{"compound": "Be at the Σ3 (111)[1-10] symmetric tilt grain boundary in bcc Mo", "system": "substituting on the most compressed Mo site, one solute atom per 0.69 nm²", "method": "DFT (r2SCAN)", "remark": "this method missed its lab check", "E_seg relative to a substitutional site in bulk Mo (negative if bound) [eV]": -1.10}